DFT results

Crystal	Symmetry	System	Theory	Remark	Result
SnO2 (P42/mnm) doped on the Sn site at an atomic ratio Si/(Si + Sn) = 2.08% (5.7×10²⁰ cm⁻³)	-	periodic array of neutral dopants, at the undoped r2SCAN lattice, no spin-orbit coupling	r2SCAN	not checked against measurements	doping shift ΔEv of the lowest-energy component of the split VB edge -0.154 eV; spectral weight in the lowest-energy level arising from valence band edge splitting 18 %; doping-induced shift of the second-lowest sublevel of the split valence band edge 0.093 eV; spectral weight w of the second-lowest-lying state split from the VB edge 80 %
baddeleyite-type HfO2	-	C(O)-Ti(Hf) pair, in its lowest form at each charge	r2SCAN	not checked against measurements	charge-state -2 relaxation volume, Fermi level pinned to the valence band edge 4.2 Å³; relaxation volume for q = -2, EF at the CBM 2.5 Å³; gradient of formation energy against tensile biaxial strain, (001) plane, charge -2, p-type limit (EF at VBM) -38 meV/%; dE_f/dε (uniaxial stress ∥ [100], tensile ε > 0, q = -2, EF = E_VBM) -97 meV/%
amorphous SiO2 with 4.1 OH per 100 Å² of surface	-	C6H6 adsorbed, 1.45 nm² cell	ωB97M-V//r2SCAN+rVV10	not checked against measurements; one patch of a glass that a learned potential made; the slab has a lower form	energy of molecular adsorption, with negative values meaning bound -0.70 eV
amorphous Si3N4 with 4.3 NH2 and 4.3 NH per nm²	-	reaction [C5H9O2]* + Mo(CO)6 → [C5H9O2]Mo(CO)5* + CO at a full inhibitor layer of pivalic acid (bound by tBuCOOH + NH2* → C5H9O2* + NH3; 3.4 per nm²), 1.16 nm² cell, gas at 10 Pa	transition-state theory on optB88-vdW//r2SCAN+rVV10	not checked against measurements; from a constrained structure, not a true saddle; its edge-sharing tetrahedra may be unusually reactive; one patch of a glass that a learned potential made; the slab has a lower form; with estimated vibrations	Arrhenius parameter Ea for the rate constant from the adsorbed state at 250 °C 1.73 eV; log k (base 10, k in s⁻¹) for the surface reaction from the adsorbed state at 250 °C -4.4; log10(k_−1/s⁻¹) for the reverse step at 250 °C 12.5; log10 of the reaction probability at 250 °C -17.1
C_Si defect near the polar-face SiO2/4H-SiC interface	-	1.4 Å into the 4H-SiC from interface 2, the C face, (000-1), of 4H-SiC against SiO2, at a site bonded to 4 C, Fermi level at the VBM of 4H-SiC, against graphite and Si	HSE06	one site in one model; not checked against measurements	formation energy of the defect with charge q = +1 3.47 eV; formation energy of the defect with charge q = 0 3.41 eV; formation energy of the defect with charge q = -1 7.04 eV
reaction Si2H6* + Cl* → SiH3SiH2* + HCl* on Si-terminated C54-TiSi2(111)	-	-	rev-vdW-DF2	this method missed its lab check; only an estimate, as no saddle converged	E_act vs. separately adsorbed reactants 1.04 eV
tetragonal MgF2	-	Zn(i) defect	r2SCAN with HSE06 band edges	a lower state may be missing; the guest may have taken a host atom's site; an unsure finite-size correction; the host's gap may be too narrow	trap level Et − Ev (2+/0) 6.48 eV; trap depth Ec − Et (2+/0) 2.99 eV
a shorted capacitor of polar (Pca21) Hf0.5Zr0.5O2 (111) between Ru(0001) electrodes	-	6 cation planes thick, ordered alloy, hcp Ru strained to fit the film, abrupt single-domain model, polarization counted from cubic fluorite, with 1/4 O removed for each outermost cation at its top interface, polarized toward the top interface	RPBE on r2SCAN+rVV10 geometries	not checked against measurements	internal electric field along the film normal (positive along the polarization) 0.4 MV/cm
the gas-phase reaction SbCl3(py) → SbCl3 + pyridine	-	py: pyridine	a collision-limit estimate on PBE0-D3(BJ)	not checked against measurements	upper limit of log10 k∞ (k∞ in s⁻¹) at 200 °C 12.4
gas-phase ion-pair dissociation e⁻ + GeOF → GeO⁺ + F⁻ + e⁻	-	-	ωB97M-V//ωB97X-D3(BJ)	not checked against measurements	thermodynamic energy threshold E_thr at 0 K 9.96 eV
amorphous indium-zinc oxide (1:3 In:Zn)	-	O atom (bonded to 3 In and 2 Zn; 3.03 Å from the defect) at an O vacancy (charge 0; the missing O was bonded to 3 In and 1 Zn; nearest metals In at 2.0 Å, In at 2.0 Å, In at 2.7 Å, Zn at 2.7 Å and Zn at 2.9 Å)	r2SCAN	such values missed their lab check; a learned potential made the glass; it may ionize in a larger cell	oxygen-17 quadrupolar coupling C_Q 1.69 MHz; electric-field-gradient (EFG) asymmetry η 0.70
one Pt atom on suspended single-layer 1H-MoS2 containing one Mo vacancy	-	-	rev-vdW-DF2 on r2SCAN+rVV10 geometries	not checked against measurements; a trap on the path costs more to leave; leaving the opening costs more	permeation barrier across the sheet, referenced to the landing site 0.00 eV
WSi2	I4/mmm, #139	Mo(Si) defect	optB86b-vdW on r2SCAN geometries	not checked against measurements; may not be converged with the cell's size	defect formation energy of dissolved Mo, chemical potentials fixed by bulk Mo and bulk Si 3.49 eV
Ru(0001) slab with H adatoms in threefold fcc sites at full monolayer coverage	-	C atom (bonded to 2 H and 2 C; one of 2 alike) of intact adsorbed BuNH2, coverage 0.99 per nm²	r2SCAN+rVV10	-	shortest C-H bond distance 1.09 Å; maximum C–H bond length 1.10 Å; length of the C–C bond 1.52 Å; z coordinate relative to the highest non-hydrogen atom of the slab without adsorbate 3.6 Å
the gas-phase dissociative ionization e⁻ + SiF3(dmp) → SiF2(dmp) + F⁺ + 2 e⁻	-	dmp: 3-dimethylaminopropyl	PBE0-D3(BJ)//ωB97X-D3(BJ)	not checked against measurements	thermodynamic energy threshold E_thr at 0 K 24.00 eV
clean (010)-oriented NiSi surface (Pnma convention, b shorter than a and c)	-	Mo atom (bonded to 6 C, and to Ni of the surface) of intact adsorbed Mo(CO)6, coverage 0.89 per nm²	PBEsol ΔSCF on r2SCAN+rVV10 geometries	its lab check passed, but had no case like this; the thin slab distorts; the surface is metastable, as it has a lower form; its calibration, in a metal, may not carry over; at best metastable, as a reacted form is lower; a bond of the surface opens; less sure for a transition metal in a compound	EB(Mo 3d5/2) (EF = 0, calibrated to one experimental line) 228.07 eV
tetragonal SrTiO3	-	V(Sr)-H(i) pair, charge 0, spin 1/2, about C1 symmetry, nucleus: O with 2 Ti at 1.88 to 2.09 Å and 2 Sr at 2.67 to 2.68 Å, 2.66 Å from the atom with the most spin	DD-PBE0 on HSE06 geometries	this charge is never the stable one; some of the distortion may be the host's own	¹⁷O Fermi contact term -8.66 MHz; anisotropic ¹⁷O hyperfine coupling constant b (A∥ = a + 2b) -13.4 MHz; ¹⁷O quadrupole coupling constant -1.77 MHz; spin density integrated over the atom's Voronoi cell 0.081 electrons
Lu-doped wurtzite GaN with Lu on 4.17% of cation sites	-	stress-free, one quasi-random Ga46Lu2N48 cell	PBEsol	not checked against measurements	open-circuit LA velocity along c, vL^D 7.54 km s⁻¹
gas-phase insertion Pt(MeCp)(CH3)3 + SiCl2 → Pt(SiCl2CH3)(MeCp)(CH3)2	-	-	ωB97M-V//ωB97X-D3(BJ)	-	Eckart tunnelling correction κ for the highest-energy TS at 100 °C 1; Eckart tunnelling correction κ for the highest-energy TS at 200 °C 1; Eckart tunnelling correction κ for the highest-energy TS at 300 °C 1; Eckart tunnelling correction κ for the highest-energy TS at 400 °C 1
In-Ga-Zn oxide (amorphous, 2:1:1 metal atomic ratio)	-	O atom (bonded to 2 In and 2 Zn; 3.43 Å from the defect) at an O vacancy (charge 0; the missing O was bonded to 2 Ga and 1 Zn; nearest metals Zn at 1.5 Å, Ga at 1.6 Å, Ga at 2.3 Å, Ga at 2.5 Å and Ga at 3.4 Å)	r2SCAN	such values missed their lab check; a learned potential made the glass	oxygen-17 quadrupolar coupling C_Q 1.24 MHz; electric-field-gradient (EFG) asymmetry η 0.71
p(2×1)-O/Mo(110) (0.5 ML, threefold hollow)	-	surface Mo atom (bonded to O and 10 Mo, and to N of the adsorbate; 0.9 Å below the adsorbate-free surface's top heavy atom) beside intact adsorbed HfCp(NMe2)3, coverage 0.89 per nm²	r2SCAN on r2SCAN+rVV10 geometries	at best metastable, as a reacted form is lower	Bader effective charge of molybdenum in the ground state 0.54 e; Bader charge on Mo in the core-hole state, including the charge of the hole 0.11 e
CH3CH(CH3)NCCHN* dissociation to CH3C(CH3)NCCHN* + H* on the CoAl(110) surface exposing both Al and Co	-	-	rev-vdW-DF2	-	dTS(C-H), breaking bond 1.45 Å; magnitude of the TS imaginary frequency with the slab atoms held fixed 631 cm-1; net Bader charge of the adsorbate at the transition state -2.17 e; ZPVE correction to the forward barrier height -0.20 eV
O-deficient site (V_O) with added Cl close to the a-HfO2/a-InGaZn4O7 interface	-	0.6 Å into the amorphous InGaZn4O7 from interface 1	r2SCAN	one site in one model; a nearby site is lower; a lower state of another sort isn't counted; includes a wider rearrangement of the stack; a lower structure may be missing; not checked against measurements	Eb(Cl) at EF = EV of a-InGaZn4O7 (vs. free Cl atom, Eb > 0 means bound) 1.75 eV; energy released on binding a free Cl atom, with the Fermi level at mid-gap of amorphous InGaZn4O7 2.41 eV; binding energy of Cl relative to a free Cl atom (positive if bound), Fermi level at the CBM of amorphous InGaZn4O7 3.07 eV
one manganese atom on free-standing monolayer 1H-WS2 with a vacancy of one tungsten and all its six sulfur neighbours	-	-	r2SCAN+rVV10	not checked against measurements; the empty opening is metastable; the atom falls into the opening, which then holds it; leaving the opening costs more	permeation barrier across the sheet, referenced to the landing site 0.00 eV